Simulation summary

## Pd5MnAs (P4/mmm), neutral interstitial manganese (Mn_i), 28 atoms/cell
PBEsol+DMFT results
long-time d-shell moment in the paramagnet (maximum over sites): 4.257 Bohr magnetons
largest instantaneous d-electron local moment: 4.318 Bohr magnetons

## L12 Ni3Pt (Pm-3m), substitutional iron impurity at the nickel site (Fe_Ni), 1 in every 24 substituted
PBEsol+DMFT results
long-time d-shell moment in the paramagnet (maximum over sites): 2.654 Bohr magnetons
largest instantaneous d-electron local moment: 2.853 Bohr magnetons

## V2CoNi2Si4 (P3m1)
PBEsol+DMFT results
long-time d-shell moment in the paramagnet (maximum over sites): 0.882 Bohr magnetons
largest instantaneous d-electron local moment: 2.112 Bohr magnetons

## LiSrHTa2O7 (Ama2), substitutional ruthenium impurity at the tantalum site (Ru_Ta) (6-fold site), dopant: Ru, 12.5%
PBEsol+DMFT results
long-time d-shell moment in the paramagnet (maximum over sites): 2.324 Bohr magnetons
largest instantaneous d-electron local moment: 2.642 Bohr magnetons

## Co3V(111) (Pm-3m), film thickness 4.0 Å
PBEsol+DMFT results
long-time d-shell moment in the paramagnet (maximum over sites): 0.434 Bohr magnetons
largest instantaneous d-electron local moment: 1.929 Bohr magnetons
quasiparticle mass renormalization: 1.706

## YB6 (Pm-3m), substitutional niobium impurity at the yttrium site (Nb_Y), 1 in every 8 substituted
PBEsol+DMFT results
long-time d-shell moment in the paramagnet (maximum over sites): 0.256 Bohr magnetons
largest instantaneous d-electron local moment: 1.721 Bohr magnetons

## NiMg4O5(100) (C2/m), film thickness 17.1 Å
PBEsol+DMFT results
long-time d-shell moment in the paramagnet (maximum over sites): 1.887 Bohr magnetons
largest instantaneous d-electron local moment: 1.915 Bohr magnetons

## FeSn2 (I4/mcm), Rh substituting for Sn, 1 in 16
PBEsol+DMFT results
remark: not the ground state
long-time d-shell moment in the paramagnet (maximum over sites): 1.267 Bohr magnetons
largest instantaneous d-electron local moment: 2.038 Bohr magnetons

## MnBaP2O7 (P-1)
PBEsol+DMFT results
long-time d-shell moment in the paramagnet (maximum over sites): 4.869 Bohr magnetons
largest instantaneous d-electron local moment: 4.882 Bohr magnetons

## IrRu4 (R-3m), neutral iridium monovacancy (V_Ir), 35 atoms/cell
PBEsol+DMFT results
long-time d-shell moment in the paramagnet (maximum over sites): 0.163 Bohr magnetons
largest instantaneous d-electron local moment: 1.605 Bohr magnetons

## NbZr3Si4C8 (Pm), substitutional boron impurity at the carbon site (B_C) (site 1 of 8), 1 in every 16 substituted
PBEsol+DMFT results
long-time d-shell moment in the paramagnet (maximum over sites): 0.057 Bohr magnetons
largest instantaneous d-electron local moment: 1.627 Bohr magnetons

## CoTa5(100) (C2/m), film thickness 9.6 Å
PBEsol+DMFT results
long-time d-shell moment in the paramagnet (maximum over sites): 0.513 Bohr magnetons
largest instantaneous d-electron local moment: 1.534 Bohr magnetons
quasiparticle mass renormalization: 1.263

## Co3Ga (Fm-3m), Ni substituting for Co (next to 8 Co), 1 in 24
PBEsol+DMFT results
long-time d-shell moment in the paramagnet (maximum over sites): 1.699 Bohr magnetons
largest instantaneous d-electron local moment: 1.919 Bohr magnetons

## AlTi3Mg2S8 (R-3m), substitutional gold impurity at the magnesium site (Au_Mg), 1 in every 4 substituted
PBEsol+DMFT results
long-time d-shell moment in the paramagnet (maximum over sites): 0.636 Bohr magnetons
largest instantaneous d-electron local moment: 1.534 Bohr magnetons

## HgMnSe2 (P63/mmc), neutral mercury monovacancy (V_Hg), 32 atoms/cell
PBEsol+DMFT results
long-time d-shell moment in the paramagnet (maximum over sites): 3.126 Bohr magnetons
largest instantaneous d-electron local moment: 3.368 Bohr magnetons

## W3Ni2N (P4132)
PBEsol+DMFT results
long-time d-shell moment in the paramagnet (maximum over sites): 0.073 Bohr magnetons
largest instantaneous d-electron local moment: 1.061 Bohr magnetons

## FeYF6(100) (C2/m), film thickness 5.2 Å
PBEsol+DMFT results
long-time d-shell moment in the paramagnet (maximum over sites): 4.802 Bohr magnetons
largest instantaneous d-electron local moment: 4.820 Bohr magnetons

## RhSbSe4 (C2/m), two-dimensional crystal, layer count 1
PBEsol+DMFT results
long-time d-shell moment in the paramagnet (maximum over sites): 0.000 Bohr magnetons
largest instantaneous d-electron local moment: 1.199 Bohr magnetons

## Cr3GeC (Cmcm)
PBEsol+DMFT results
long-time d-shell moment in the paramagnet (maximum over sites): 0.672 Bohr magnetons
largest instantaneous d-electron local moment: 2.050 Bohr magnetons

## FeAg2ZnO4 (P2/m), neutral Ag vacancy (site 1 of 2), 32-atom cell
PBEsol+DMFT results
long-time d-shell moment in the paramagnet (maximum over sites): 3.806 Bohr magnetons
largest instantaneous d-electron local moment: 3.931 Bohr magnetons

## ZrTiSeTe3 (Pm), Fe substituting for Ti, 25% Fe
PBEsol+DMFT results
long-time d-shell moment in the paramagnet (maximum over sites): 2.387 Bohr magnetons
largest instantaneous d-electron local moment: 2.646 Bohr magnetons

## VCa2O3 (Immm), neutral calcium monovacancy (v_Ca), 36 atoms/cell
PBEsol+DMFT results
long-time d-shell moment in the paramagnet (maximum over sites): 2.941 Bohr magnetons
largest instantaneous d-electron local moment: 3.011 Bohr magnetons

## Ta7NbN6 (C2/m)
PBEsol+DMFT results
long-time d-shell moment in the paramagnet (maximum over sites): 0.070 Bohr magnetons
largest instantaneous d-electron local moment: 1.631 Bohr magnetons
quasiparticle mass renormalization: 1.011

## CoPdO2 delafossite, substitutional rhodium impurity at the palladium site (Rh_Pd), 1 in every 7 substituted
PBEsol+DMFT results
long-time d-shell moment in the paramagnet (maximum over sites): 0.287 Bohr magnetons
largest instantaneous d-electron local moment: 1.376 Bohr magnetons

## Co2FeAl (I4/mmm)
PBEsol+DMFT results
long-time d-shell moment in the paramagnet (maximum over sites): 2.548 Bohr magnetons
largest instantaneous d-electron local moment: 2.764 Bohr magnetons

## Cu6MgO8 (Fm-3m)
PBEsol+DMFT results
long-time d-shell moment in the paramagnet (maximum over sites): 0.379 Bohr magnetons
largest instantaneous d-electron local moment: 0.880 Bohr magnetons

## MgRu4FeGa2 (P4/mmm)
PBEsol+DMFT results
remark: not the ground state
long-time d-shell moment in the paramagnet (maximum over sites): 2.323 Bohr magnetons
largest instantaneous d-electron local moment: 2.630 Bohr magnetons

## AlFe2CrC (P4/mmm), substitutional osmium impurity at the iron site (Os_Fe), 1 in every 12 substituted
PBEsol+DMFT results
long-time d-shell moment in the paramagnet (maximum over sites): 1.341 Bohr magnetons
largest instantaneous d-electron local moment: 2.335 Bohr magnetons

## Mg3NiO4 (Pm-3m)
PBEsol+DMFT results
long-time d-shell moment in the paramagnet (maximum over sites): 1.874 Bohr magnetons
largest instantaneous d-electron local moment: 1.906 Bohr magnetons

## Bi2MnTe4 (P-1)
PBEsol+DMFT results
remark: not the ground state
long-time d-shell moment in the paramagnet (maximum over sites): 4.712 Bohr magnetons
largest instantaneous d-electron local moment: 4.744 Bohr magnetons

## MoIr2Co (Cmcm), neutral Co vacancy, 32-atom cell
PBEsol+DMFT results
long-time d-shell moment in the paramagnet (maximum over sites): 0.311 Bohr magnetons
largest instantaneous d-electron local moment: 1.760 Bohr magnetons

## Ni2GeO4 (I41/amd), substitutional iron impurity at the nickel site (Fe_Ni), 1 in every 8 substituted
PBEsol+DMFT results
long-time d-shell moment in the paramagnet (maximum over sites): 3.818 Bohr magnetons
largest instantaneous d-electron local moment: 3.842 Bohr magnetons